Simulation summary

A H_O center in Al₄₀O₆₀ glass (mean value for the sites sampled) was studied in hybrid DFT (HSE06) (remark: this method failed its lab check; a learned potential made the glass), where its effective correlation energy U (charge 0) equals -0.85 eV.

Within hybrid DFT (HSE06), an Agᵢ center in Si₃₆.₃₆N₁₈.₁₈O₄₅.₄₅ glass (mean value for the sites sampled) (remark: this method failed its lab check in oxides; a learned potential made the glass; HSE06 spreads holes too much in silica) is found to have an effective correlation energy U (charge 0) of 0.38 eV.

Within hybrid DFT (HSE06), the H interstitial in a-InGaZnO<sub>4</sub> (mean across sites) (remark: this method failed its lab check; a learned potential made the glass; only 1 of 12 sites gave a value) is found to have an effective correlation energy U (charge 0) of -0.79 eV.

Te on Hf's site in amorphous HfO2 (mean over sites) was studied in hybrid DFT (HSE06) (remark: this method failed its lab check; a learned potential made the glass), where its effective correlation energy U (charge +1) equals -0.76 eV and its effective correlation energy U (charge 0) equals 2.25 eV.

Interstitial C in amorphous Y2O3 (mean over sites) was studied in hybrid DFT (HSE06) (remark: this method failed its lab check; a learned potential made the glass), where its effective correlation energy U (charge -3) equals -0.50 eV.

A Ge_Hf center in Hf₁₆.₆₇Si₁₆.₆₇O₆₆.₆₇ glass (mean value for the sites sampled) was studied in hybrid DFT (HSE06) (remark: this method failed its lab check; a learned potential made the glass), where its effective correlation energy U (charge -1) equals -0.66 eV.

Within hybrid DFT (HSE06), a Fe_Al center in La₂₀Al₂₀O₆₀ glass (mean value for the sites sampled) (remark: this method failed its lab check; a learned potential made the glass) is found to have an effective correlation energy U (charge 0) of 2.39 eV and an effective correlation energy U (charge -1) of 1.54 eV.